{"formula": "AgHg2InSeS3", "sg": "No. 8", "xc": "HSE", "remark": "doubtful: it includes the strain energy of another functional's geometry", "ΔE_mix vs. Cm AgHg2InS4 and Cm AgHg2InSe4 [meV atom⁻¹]": 3.320}